Simulation summary

[r2SCAN+rVV10] (111) surface of non-polar orthorhombic (Pbcn) HfO2, bare, lowest termination found (remark: not checked against measurements): surface energy = 1.71 J/m²
[r2SCAN+rVV10] the (010) surface of polar orthorhombic (Pca21) ZrO2, polar axis c, with water at a chemical potential of -1.0 eV from a free molecule's energy at 0 K, lowest termination found (remark: this method missed its lab check): surface energy = 1.07 J/m²
[r2SCAN+rVV10] Hf₀.₅Zr₀.₅O₂ (011) surface (polar orthorhombic phase, space group Pca2_1, No. 29), polar axis c, bare, lowest termination found, mean of both sides, with O²⁻ added on the polarization's positive face and O²⁻ taken off on its negative one (remark: not checked against measurements): surface energy = 1.89 J/m²